crystal & space group & functional & remark & mixing energy relative to ZrS3 and ZrTe3 in the P21/m structure [meV per atom] \\
\hline
ZrTeS2 & Pm, monoclinic & LAK & doubtful: it includes the strain energy of another functional's geometry & 105.7 \\